{"compound": "Ge2Sb2Se5", "space_group": "P-3m1", "system": "P-3m1 order with 43% unlike pairs", "method": "r2SCAN+rVV10", "E_rel (reference: P-3m1 ordering, 29% unlike pairs) [meV per atom]": 11.65}